Computed values

Task: estimate the DFT-HSE06 result for interstitial iridium in sapphire (Al2O3) (charge +2, spin 1/2, about Ci symmetry, nucleus: Al with 6 O at 1.81 to 1.99 Å, 3.75 Å from the atom with the most spin, mean of 2 alike) (remark: the isotropic part lacks core polarization).
Answer: smallest-magnitude principal value of the ²⁷Al hyperfine tensor 7.23 MHz, principal ²⁷Al hyperfine coupling of second-largest magnitude 7.52 MHz and ²⁷Al principal hyperfine constant A_ii (largest in magnitude) 11.3 MHz

Task: estimate the DFT-HSE06 result for a substitutional sodium impurity at the aluminum site in 2H-AlN (charge -1, spin 1/2, about Cs symmetry, nucleus: Al with 4 N at 1.87 to 1.91 Å, 1.91 Å from the atom with the most spin) (remark: the isotropic part lacks core polarization).
Answer: smallest-magnitude principal value of the ²⁷Al hyperfine tensor -21.9 MHz, principal ²⁷Al hyperfine coupling of second-largest magnitude -24.7 MHz and ²⁷Al principal hyperfine constant A_ii (largest in magnitude) -25.5 MHz